Computed values

compound	symmetry	system	method	computed energy band gap [eV]	experiment
SrNiPb3	I4mm	-	OFR2	0.00	-
PbO	P6_3mc	ultrathin sheet, 4 monolayers	HSE06	2.42	bulk PbO (litharge (α, tetragonal), P4/nmm): band gap 1.9 eV
Pb5HgSe6	C2/m	-	HSE06	0.62	-
TiMnGaC	P63mc	(10-10) surface, 5.1 Å film	PBEsol+DMFT	0.00	-
MgC2	P42/mnm	(110) surface, 13.9 Å film	PBEsol	2.13	-
PtCu3(111)	Pm-3m	film thickness 4.2 Å	PBEsol	0.00	bulk PtCu3 (ordered L1_2, Pm-3m): band gap 0 eV (metallic, no gap)
Mg4La2PtAg(110)	Amm2	film thickness 5.8 Å	r²SCAN+D3(BJ)	0.00	-
Ti2MoGe2Si4	-	(001) slab, ~13 Å thick, indexed on the ordered crystal's axes	HSEsol	0.00	-
TaNbMoP3	Cm	-	r²SCAN+SOC	0.00	-
Sr2CaAg6	-	(10-10) slab, thickness ≈ 7 Å, indexed as {11-20} in the underlying hexagonal cell, Cd substituted for the outermost Ag	HSE06	0.00	-
Ti2GaN	-	(11-20) film, about 9 Å thick (on the ordered crystal's own axes), with Hf for the outermost Ti	HSEsol	0.00	-
Sr3SeTeS	C2/m	-	GW (G0W0 from r²SCAN)	3.28	-
BaAuSn	-	(100) slab, about 10 Å thick, orientation given in the ordered crystal's axes, with antimony in place of the outermost tin	PBEsol	0.00	-
Ba3Sr2In4(10-11)	P-3m1	film thickness 18.4 Å	WC	0.00	-
ordered ZnS0.6Se0.4(010)	Imm2	film thickness 9.7 Å	HSE06	3.09	-
KMnO4	-	(001) film, about 11 Å thick	HSE06	3.23	-
MgNiO3	R-3	(0001) surface, 13.5 Å film	TASK	1.22	-
Ti2In	Cmcm	-	HSEsol	0.00	-
Ru2RhCoAl4(11-20)	R3m	film thickness 4.2 Å	r²SCAN+SOC	0.00	-
Cs2TiClBr5(100)	I4mm	film thickness 3.7 Å	HSE06	3.03	-
Bi2S3	R-3c	(0001) surface, 6.2 Å film	r2SCAN	1.44	bulk Bi2S3 (orthorhombic, Pnma): band gap 1.3 eV
Mn2FePdNi2(110)	P4mm	film thickness 5.8 Å	HSE06	0.00	-
Ag2In3	P4/mbm	-	r2SCAN	0.00	-
tau-MnAl	P4/mmm	-	r2SCAN	0.00	-